| compound | space group | system | measured | method | remark | result |
|---|---|---|---|---|---|---|
| W3GeSi5 | Fmm2 | - | - | GGA-PBEsol | - | cell length a 4.561 angstrom; b lattice parameter 13.68 angstrom; c-axis lattice parameter 7.885 angstrom |
| ScAl$_2$GaO$_6$ | R3 | - | - | GGA-PBE | doubtful: it includes the strain energy of another functional's geometry | formation enthalpy -2.76 eV atom⁻¹ |
| GaB2As3 | Cmc21 | (110) surface, 16.1 Å film | - | PBE+D4 | - | IP 4.57 eV |
| wurtzite InP | - | (11$\bar{2}$0) surface plane, 8.4 Å slab | InP (phase not stated): ionisation energy = 5.69 eV (photothreshold) | PBEsol+D3(BJ) | - | IP 5.40 eV |
| Bi2O2Se | I4/mmm | (100) surface, 7.7 Å film | - | HSEsol | - | conduction band minimum below the vacuum level 3.32 eV |
| NbSiC$_2$ | R3m | (11$\bar{2}$0) surface plane, 9.6 Å slab | - | r²SCAN | - | γ$_{surf}$ 1.78 J m-2 |
| K3B2Ta2NbO12 | Amm2 | - | - | r²SCAN | - | V/N 13.2 Å³/atom |
| CsVAs$_2$Te$_7$ | C2 | (100) surface plane, 5.3 Å slab | - | AM05 | doubtful: it includes the strain energy of another functional's geometry | γ$_{surf}$ 0.17 J m-2 |